Computed values

CoO₂F₂ (P2/c, no. 13) / r2SCAN+U+rVV10 / Co phonon band center 214 cm^-1 / O phonon band center 332 cm^-1 / F phonon band center 313 cm^-1
InZn₂CuSe₄ (I4̄2m, no. 121), n-type conduction / HSE06 + spin-orbit coupling / max. power factor/τ (T = 300 K) 1.4 ×10¹⁰ W/(m K² s) / max. power factor/τ (T = 600 K) 3.7 ×10¹⁰ W/(m K² s) / max. power factor/τ (T = 900 K) 6.6 ×10¹⁰ W/(m K² s)
IrLaSr₂O₆ (P2₁/c, no. 14) / DFT-r2SCAN / magnitude of ms(Ir) with SOC 0.76 Bohr magnetons / total spin moment M_spin with spin–orbit coupling (SOC) 1.74 μB per formula unit
Ag2CdSnSe2S2 (Fmm2) / r2SCAN + spin-orbit coupling (remark: The undoped crystal's own electrons and holes change the coefficient by 10 μV/K or more up to 10¹⁹ per cm³ at 600 K and up to 10²⁰ at 900 K, and the second set's often at heavier doping and lower temperature too. Those values, of which some even have their sign reversed, hang on the gap, and on giving electrons and holes the same relaxation time. r2SCAN usually makes a gap too narrow. HSE06 gives these bands a gap of 0.91 eV) / ratio of a-axis electrical conductivity to relaxation time at 300 K without doping 0.0028 ×10¹⁸ per Ω m s / ratio of a-axis electrical conductivity to relaxation time at 600 K without doping 0.19 ×10¹⁸ per Ω m s / ratio of a-axis electrical conductivity to relaxation time at 900 K without doping 0.97 ×10¹⁸ per Ω m s / intrinsic b-axis conductivity per unit relaxation time (σb/τ) at T = 300 K 0.0019 ×10¹⁸ per Ω m s / intrinsic b-axis conductivity per unit relaxation time (σb/τ) at T = 600 K 0.15 ×10¹⁸ per Ω m s / intrinsic b-axis conductivity per unit relaxation time (σb/τ) at T = 900 K 0.78 ×10¹⁸ per Ω m s
SeO2 (P212121), holes / HSE06 + spin-orbit coupling (remark: The holes are so heavy that they may hop rather than move in bands, which the calculation assumes) / Seebeck coefficient at 900 K and a carrier concentration of 1e+18 cm⁻³ 875 uV/K / Seebeck coefficient at 900 K and a carrier concentration of 1e+19 cm⁻³ 677 uV/K / Seebeck coefficient at 900 K and a carrier concentration of 1e+20 cm⁻³ 478 uV/K / Seebeck coefficient at 900 K and a carrier concentration of 1e+21 cm⁻³ 278 uV/K
MgS2 (Pa-3), electrons / r2SCAN + spin-orbit coupling / Seebeck coefficient at 600 K and a carrier concentration of 1e+18 cm⁻³ -756 uV/K / Seebeck coefficient at 600 K and a carrier concentration of 1e+19 cm⁻³ -557 uV/K / Seebeck coefficient at 600 K and a carrier concentration of 1e+20 cm⁻³ -360 uV/K / Seebeck coefficient at 600 K and a carrier concentration of 1e+21 cm⁻³ -172 uV/K
SrPtIrO6 (P312), at 600 K / DFT-r2SCAN / κL along a 5.1 W/m·K / κL along b 5.1 W/m·K / c-axis lattice thermal conductivity 1.7 W/m·K
RhGaMgO₄ (Imma, no. 74) / r2SCAN + spin-orbit coupling (remark: The undoped crystal's own electrons and holes change the coefficient by 10 μV/K or more up to 10¹⁸ per cm³ at 900 K, and the second set's often at heavier doping and lower temperature too. Those values hang on the gap, and on giving electrons and holes the same relaxation time. r2SCAN usually makes a gap too narrow. HSE06 gives these bands a gap of 2.60 eV) / intrinsic thermopower at 600 K with a scattering rate proportional to the density of states -885 uV/K / intrinsic thermopower at 900 K with a scattering rate proportional to the density of states -600 uV/K
SnBa₃P₃ (P2₁/c, no. 14) / r2SCAN+rVV10 / √⟨u_a²⟩ of Ba at 298 K 0.128 Å / root-mean-square displacement of barium atoms along b at 298 K 0.125 Å / rms vibrational amplitude of barium in the c direction at 298 K 0.119 Å / √⟨u_a²⟩ of Sn at 298 K 0.098 Å / root-mean-square displacement of tin atoms along b at 298 K 0.093 Å / rms vibrational amplitude of tin in the c direction at 298 K 0.089 Å
CuHg2GaSe4 (I-42m) / r2SCAN+rVV10 (remark: without LO-TO splitting) / highest Γ-point phonon frequency 230 cm^-1
Zn₂Ge₃O₈ (C2/m, no. 12), temperature: 300 K / DFT-r2SCAN / lattice thermal conductivity along the a axis within a single 100 nm grain 4.6 W/m·K / b-axis κph within one 100 nm crystallite 6.4 W/m·K / c-axis lattice thermal conductivity of a single 100 nm grain 7.7 W/m·K
4H-zinc selenide / r2SCAN + spin-orbit coupling / intrinsic thermopower at 900 K -748 uV/K
Bi₂AuPd (P3̄m1, no. 164) / DFT-r2SCAN / phonon energy at 50% accumulation of the 77 K electrical resistivity 6.7 meV
Sr₂O₂F₂ (C2/m, no. 12), hole carriers / r2SCAN + spin-orbit coupling / max. power factor/τ (T = 300 K) 7.9 ×10¹⁰ W/(m K² s) / max. power factor/τ (T = 600 K) 14 ×10¹⁰ W/(m K² s) / max. power factor/τ (T = 900 K) 19 ×10¹⁰ W/(m K² s)
SnNbO4 (Cm) / DFT-r2SCAN / E_f -2.3 eV atom⁻¹
olivine FeMgSiO₄, temperature: 600 K / r2SCAN+U / κph 3.6 W/m·K / phonon thermal conductivity of the isotopically pure crystal 3.7 W/m·K / lattice thermal conductivity at a grain size of 100 nm 3.2 W/m·K / lattice thermal diffusivity (D_lat) 1.1 mm²/s / constant-volume heat capacity 3.45 MJ/(m³ K) / anharmonic linewidth/frequency (heat-capacity-weighted, %) 3.8